DFT results

compound  symmetry  functional  computed bandgap energy [eV]
LiCuSc2S4  #121  mBJ  1.9